crystal & space group & case & theory & result \\
\hline
HfSe2S & P2_1/m, no. 11 & - & DFT-HSE06 & theoretical least direct gap 1.27 eV \\
SrW2O7 & P1, no. 1 & - & DFT-r2SCAN & theoretical band gap 2.62 eV \\
Nb3C3Sb & I4/mmm, no. 139 & - & DFT-r2SCAN & formation energy -0.50 eV/atom \\
RhVO4 & P-1, no. 2 & - & DFT-HSE06 & theoretical least direct gap 1.36 eV \\
Zr3O2 & Cm, no. 8 & - & DFT-r2SCAN & theoretical band gap 0.00 eV \\
Ba2HfNbTe6 & P2_1/m, no. 11 & - & r2SCAN+rVV10 & formation energy -1.24 eV/atom \\
HfFe4Si2 & Pnnm, no. 58 & - & DFT-r2SCAN & volume 13.0 Å³/atom \\
Sr4Sb2Te & I-42d, no. 122 & light: 638, lifetime: 1, gap: HSE06, bands: semilocal & AMSET (on r2SCAN's bands) & mobility of electrons in the cell 8.4 cm²/(V s); mobility of holes in the cell 44.8 cm²/(V s) \\
CoRhBi & P6_3/mmc, no. 194 & double counting: fixed, bands: r2scan, kelvin: 600 & r2SCAN+DMFT at 600 K with a fixed double counting, paramagnetic & paramagnet's gap by DMFT 0.0 eV; mass enhancement by DMFT 1.46; electronic heat capacity coefficient γ by DMFT, per formula unit 10.4 mJ/(mol K²); paramagnet's largest lasting local moment along one axis by DMFT 0.26 μB; largest instantaneous local moment along one axis by DMFT 1.42 μB \\
TiMnRuGa & F-43m, no. 216 & - & r2SCAN+rVV10 & bulk modulus 149 GPa \\
CoRhO3 & R3c & - & DFT-r2SCAN & magnetic moment 0.00 μB/atom \\
MnRhAl2(2 1 3) surface & I4/mmm, no. 139 & - & DFT-PBEsol & surface energy 2.12 J/m2 \\
Zn2Fe7O12 & C2/m, no. 12 & - & r2SCAN+U & magnetic moment 0.19 μB/atom \\
HgSnSe & Cmme & - & r2SCAN+rVV10 & density 8.30 g/cm³; energy above competing phases 43 meV/atom; cohesive energy 2.58 eV/atom; states at Fermi level 0.13 per eV per atom \\
LiZnP & F-43m & (211) surface & DFT-r2SCAN & surface energy 0.89 J/m2 \\
RhInSb2 & C2/c, no. 15 & - & r2SCAN+rVV10 & formation energy -0.36 eV/atom \\